{"formula": "LaPaO4", "sg": "No. 123", "xc": "r2SCAN+rVV10", "theoretical band gap [eV]": 2.66}